First-principles data

Formula & Symmetry & Case & Functional & WF [eV] \\
\hline
tetragonal Zr2InAl(100) surface & I4/mmm, tetragonal & t_film = 4.3 Å & optB88-vdW & 3.46 \\